According to PBEsol, GaAlCo₄Nb₂ in P4/nmm (SL with (m, n) = (2, 2)) has a ΔH_f of -0.40 eV atom⁻¹.

According to r²SCAN+rVV10, RhCoLa₂Sr₂ in Amm2 (SL with (m, n) = (1, 1)) has a ΔH_f of -0.14 eV atom⁻¹.